Simulation summary

CuSiTh [P63/mmc, no. 194]
functional: r²SCAN+rVV10
V/N: 20.1 Å^3/atom

H8Nb3Tc [Pm-3m, no. 221]
functional: anisotropic Eliashberg theory in PBEsol
T_c obtained by solving the anisotropic Eliashberg equations: 1.2 K

CoNb4P [P4/mcc, no. 124]
functional: r2SCAN meta-GGA
net magnetization: 0.00 μB/atom

Cs4P4SiSn [P-42m, no. 111]
functional: DD-r²SCANH with spin-orbit coupling
difference between the lowest direct and fundamental band gaps (E_dir − E_g) in DD-r2SCANH: 0.41 eV

Ga5Ni6Pa3 [Immm, no. 71]
functional: r2SCAN meta-GGA
density: 10.73 g/cm3
cohesive energy per atom: 4.83 eV per atom
total density of states (TDOS) at E_F: 0.601 per eV per atom

CaN2Zn2 [P-3m1, no. 164]
functional: r2SCAN meta-GGA
CBM effective mass: 0.17 m_e

F5K2OV [I4mm, no. 107]
functional: an independent-particle absorption spectrum (r²SCAN, shifted to HSE06's gap)
remark: by direct transitions alone, 0.54 eV above the indirect gap
photon energy at which the absorption coefficient reaches 1 μm⁻¹: 5.44 eV

MoPb12S2 [R3m, no. 160]
functional: r²SCAN+rVV10
spin polarization of the current (negative for minority spin): 0.0 %
rms Fermi velocity: 9.26 10⁵ m/s
min. plasma freq. over all directions: 1.77 eV
ρ_0λ: 11.7 10⁻¹⁶ Ω m²
(ρλ)_min (best transport axis): 8.3 10⁻¹⁶ Ω m²
highest ρλ among the transport axes: 63.6 10⁻¹⁶ Ω m²

Cs3KI4 [Pm-3m]
functional: r²SCAN+rVV10
dn_avg/dP: 42.32 10⁻³ per GPa
maximum acousto-optical figure of merit n⁶p²/(ρv³) for longitudinal sound waves: 46.71 10⁻¹⁵ s³/kg
highest value of the Brillouin figure n⁷p²/(ρv): 331.9 10⁻⁹ m² s/kg

L21 GeNi2Zn
functional: r2SCAN meta-GGA
V/N: 11.8 Å^3/atom

OsRe [Pmma, no. 51]
functional: r2SCAN meta-GGA
ΔE_f: -0.09 eV per atom

Ag11Sb5Si6Te22 [C2, no. 5]
functional: r²SCAN+rVV10
density: 6.38 g/cm3
E_hull (compound itself excluded from the hull): 48 meV per atom
cohesive energy per atom: 3.09 eV per atom

Ag2In2La [I4/mmm, no. 139]
functional: r2SCAN meta-GGA
V/N: 24.4 Å^3/atom

BeBr4Cs3I [I4/mcm, no. 140]
functional: r²SCAN+rVV10
V/N: 38.5 Å^3/atom

mercury(I) tungstate [C2/c, no. 15], start: r²SCAN
functional: G₀W₀@r²SCAN
smallest vertical quasi-particle gap at the G₀W₀ level with an r²SCAN reference: 3.17 eV
direct QP gap minus fundamental QP gap (G_0W_0 from r2SCAN): 0.15 eV

KRbTe [P4/nmm, no. 129]
functional: r²SCAN+rVV10
density: 3.23 g/cm3
E_hull (compound itself excluded from the hull): 33 meV per atom
cohesive energy per atom: 2.61 eV per atom

AlIr2Ta [I4/mmm, no. 139]
functional: DFT (PBEsol)
ΔE_f: -0.74 eV per atom

Al2HfMgN4 [R3m, no. 160]
functional: r2SCAN meta-GGA
net magnetization: 0.00 μB/atom

B3LuO8Si [P21/c, no. 14], gap: HSE06
functional: the Bethe-Salpeter equation (on r²SCAN's bands, from HSE06's gap)
first optically allowed excitonic transition energy (using the HSE06 bandgap): 6.04 eV

AsCu2Li4Sb [I-42d, no. 122]
functional: HSE06 hybrid DFT
calculated lowest direct bandgap: 1.20 eV
calculated E_g^SOC: 0.99 eV

AlAuNb6 [Pm-3, no. 200]
functional: r2SCAN meta-GGA
remark: the magnetic order is undecided
net magnetization: 0.24 μB/atom

ordered Cs0.5Rb0.5Sn2 [F-43m, no. 216]
functional: r2SCAN meta-GGA
ΔE_f: -0.13 eV per atom

HfSb2Y2Zr [P-4m2, no. 115]
functional: r2SCAN meta-GGA
remark: the magnetic order is undecided
largest atomic magnetic moment: 0.11 Bohr magnetons
magnetisation μ_0M: 0.06 T
magnitude of the spin polarisation of the Fermi-level density of states: 20 %
energy advantage of parallel spin alignment over the best alternative arrangement: 2 meV per magnetic atom

indium orthovanadate [I41/a, no. 88]
functional: r2SCAN meta-GGA
density: 5.81 g/cm3
E_hull (compound itself excluded from the hull): 47 meV per atom
cohesive energy per atom: 5.31 eV per atom
expt.: InVO4 (phase not stated): density 4.61 g/cm³ (crystalline phase)